Tersoff (force field) run on ordered Ge₀.₄Si₀.₆ [Cm, no. 8] finished: atomic volume = 21.0 Å³ per atom
PBEsol run on glaserite K₁.₅Na₀.₅SO₄, pressure: 2.5 GPa finished: relative volume change = -5.848 %
PBEsol0 run on Cr₂O₄Zn [I4₁/amd, no. 141] finished: net magnetic moment μ = 0.00 Bohr magnetons per atom
PBE+U run on BGdNi₄ [P6/mmm, no. 191] finished: largest atomic spin magnetic moment = 6.910 Bohr magnetons
PBE+D3(BJ) run on RhTe2 [P-3m1], on the lattice of NiTe2 finished: near-Fermi-level density of states (DOS, window half-width ≈ 0.2 eV) = 0.498 states/eV per atom, mean carrier speed at the Fermi energy = 7.315 10⁵ m/s, isotropically averaged Drude plasma energy = 6.293 eV, ωp (basal plane) = 6.678 eV, ħω_p,c = 5.440 eV, orientationally averaged ρλ figure of merit = 10.67 10⁻¹⁶ Ω m²
vdW-DF-C09 run on ordered SnSe₁.₂₅S₀.₇₅ [Cm, no. 8], Cm site ordering, fraction of unlike pairs = 50% (remark: doubtful: it includes the strain energy of another functional's geometry) finished: E_rel (reference: Cm ordering, 58% unlike pairs) = -0.796 meV atom⁻¹
rev-vdW-DF2 run on NiO₄Zn [Amm2, no. 38], same cell size and shape as NiCdO₄ finished: net magnetic moment μ = 0.03 Bohr magnetons per atom
PW91 run on W2S3Se, sheet, +2% biaxial strain in its plane finished: hole effective mass mh* harmonically averaged over directions = 1.884 m_e
WC run on Au3In4 [I4/mmm] finished: calculated electronic band gap = 0.00 eV
PBEsol run on In₂O₈TaV [Amm2, no. 38], -1.2% [010] uniaxial strain finished: a = 6.688 Å, cell length b = 5.831 Å, cell length c = 8.724 Å, ρ = 5.755 g/cm3, avg. NN distance rNN = 1.831 Å, smallest first-neighbour distance of tantalum = 1.810 Å
LDA run on ordered AuGaSe₁.₅Te₀.₅ [P3m1, no. 156] (remark: doubtful: it includes the strain energy of another functional's geometry) finished: ΔEf = 0.00 eV atom⁻¹
HSE06@PBE run on ordered CsTlBr₀.₅Cl₂.₅ [I4mm, no. 107], -1.2% [100] uniaxial strain finished: calculated electronic band gap = 1.24 eV